Calculated properties

We ran SevenNet-0 (machine-learned potential) on SnZr3O4F6 in Fm-3m, #225 and found that its highest Γ-point phonon frequency of the simulation cell is 568.1 cm⁻¹.